Computed values

formula; space group; theory; remark; formation energy [eV per atom]
BaBeGeO₄; Cm; DFT (LDA); -; -2.77
CaAu2GeS2Se2; C2; DFT-r2SCAN; -; -0.73
MgHg₂Zn₂Te₅; R3m; DFT (LDA); doubtful: it includes the strain energy of another functional's geometry; -0.34
Co₄AlIn₂Ge; Pmmm; DFT-PBEsol; -; -0.06